Computed values

Crystal  Symmetry  System  Method  Remark  Result  measured
Mg₂CdN₂  #139  in the unit cell of Mg₂ZnN₂  PBEsol  without LO-TO splitting  top optical phonon 810 cm-1  -
ZnTl2SiP4  I-42m  -  MACE-MPA-0+D3(BJ) (machine-learned potential)  -  energy of formation 0.00 eV/atom  -
AuPdIn  C2/m  -  PBEsol  -  phonon-limited resistivity at 300 K 11.9 μΩ cm  -
HfTaGe  #69  -  PBEsol  -  density of states within about 0.2 eV of the Fermi level 0.526 states/eV per atom; shear modulus (Hill average) 111.4 GPa; Young's modulus (Hill average) 275.8 GPa; Drude plasma energy (mean over directions) 3.998 eV; resistivity times mean free path, ρλ (mean over directions) 14.61 10⁻¹⁶ Ω m²; Poisson's ratio (Hill average) 0.237  -
TaMo₂Mn  #71  -  PBEsol  -  density of states within about 0.2 eV of the Fermi level 0.686 states/eV per atom; mean Fermi velocity 5.198 10⁵ m/s; shear modulus (Hill average) 106.8 GPa; Young's modulus (Hill average) 282.2 GPa; Poisson's ratio (Hill average) 0.321; longitudinal speed of sound in a polycrystal 5.790 km/s  -
Ag2Ni2AsP  P4mm  -  PBEsol  -  lowest optical phonon at the zone centre (negative if imaginary) 56.68 cm⁻¹  -
Ti₃Cu₂  #139  -  PBEsol  -  elastic constant C33 175.3 GPa; elastic constant C44 88.45 GPa; Poisson's ratio (Hill average) 0.316; longitudinal speed of sound in a polycrystal 5.840 km/s; transverse speed of sound in a polycrystal 3.030 km/s; elastic Debye temperature 415.3 K  Cu0.4Ti0.6 (alloy, amorphous): Debye temperature 306 K (calorimetric, melt-spun ribbon, from low-temperature T^3 term, pulse calorimetry)
SrAuCuGe₂  #119  +1.5% biaxial strain parallel to (001)  HSE12  -  density of states within about 0.2 eV of the Fermi level 0.264 states/eV per atom; energy relative to the unstrained cell 3.399 meV/atom; mean in-plane stress, positive in tension 1.805 GPa  -
NiAs-type TiSe  #194  -2% biaxial strain parallel to (112̄0)  PBEsol+DMFT  -  largest lasting moment of a d shell in the paramagnet 0.274 μB; largest instantaneous moment of a d shell 1.667 μB; mass enhancement of the quasiparticles 1.356  -
SrMgSb  #139  at a pressure of 8 GPa  SevenNet-0+D3(BJ) (machine-learned potential)  without LO-TO splitting  top optical phonon 237 cm-1  -
Mg₄Al₃GaAs₄O₄  #1  -  HSE06  -  hole mass (harmonic mean over directions) 1.064 m_e; energy of mixing from MgGaAsO and MgAlAsO in the Pca21 structure 0.431 meV/atom  -
CdMnSe₂  #25  -  AK13  not the ground state  net moment 1.25 μB/atom  -
Pt6Al2B  Fm-3m  -  PET-MAD-S 1.6 (machine-learned potential)  -  shear modulus (Hill average) 42.79 GPa; Young's modulus (Hill average) 120.3 GPa; elastic constant C11 308.9 GPa; elastic constant C12 162.9 GPa; elastic constant C44 29.47 GPa; Poisson's ratio (Hill average) 0.405  -
Sc₃CuGa₂AlGe₂  #38  -  PBEsol  -  lowest optical phonon at the zone centre (negative if imaginary) 114.0 cm⁻¹; electron-phonon coupling constant λ 0.380; electrons' mean free path at 300 K 5.517 nm  -
Mn₃CrRu₄  #229  -  r2SCAN  -  volume 13.4 Å³/atom  -
SrAuZn₂Ga  #107  -  vdW-DF3-opt1  -  density of states within about 0.2 eV of the Fermi level 0.496 states/eV per atom  -
ZnHgSeTe  #156  -3% biaxial strain parallel to (001)  B1WC  -  calculated band gap 0.42 eV  -
Sn₃As₂SeS₅  #1  +1% biaxial strain parallel to (010)  PET-OMAD-S (machine-learned potential)  without LO-TO splitting  top optical phonon 340 cm-1  -
In₂Ga₂NSb₃  #156  -  r2SCAN+SOC  -  calculated band gap 0.00 eV  -
K2SF6  Fm-3m  -  r2SCAN  -  calculated band gap 3.97 eV  -
MgTiCu₄  #216  -  HSE06  -  volume 13.9 Å³/atom  -
MgCdO₂  #166  +2% biaxial strain parallel to (0001)  r2SCAN  -  lattice constant a 3.203 Å; lattice constant c 15.54 Å; density 6.087 g/cm³; mean distance to the nearest neighbour 2.214 Å; shortest distance from O to its first shell of neighbours 2.167 Å; longest distance from O to its first shell of neighbours 2.357 Å  -
Al₃PAs₂  #119  -  vdW-DF3-opt1  without LO-TO splitting  top optical phonon 425 cm-1  -
HfTa3C4  Cmmm  -  r2SCAN+D3(BJ)  -  density of states within about 0.2 eV of the Fermi level 0.284 states/eV per atom  -
PbZnSSe  #156  -  WC  -  volume 25.5 Å³/atom  -
AgAsSe₂  #160  -  PBE0  -  calculated smallest direct gap 1.706 eV  AgAsSe2 (rocksalt (B1), Fm-3m): band gap 0.9 eV
GdCuOSe  #129  -  HSE06  -  volume 16.9 Å³/atom  -
Pb₄HgS₂Se₃  #160  -  AM05  -  volume 35.4 Å³/atom  -
SrTaNO₂  #99  -  r2SCAN  -  volume 13.5 Å³/atom  -
Cd₂Hg₃S₅  #160  -  HSE06  -  calculated smallest direct gap 0.911 eV  -
Mg₂Cd₃Se₅  #119  -  HSE06  -  calculated band gap 2.25 eV  -
YMn₂GeSi  #107  -  PBEsol  -  lowest optical phonon at the zone centre (negative if imaginary) 158.3 cm⁻¹  -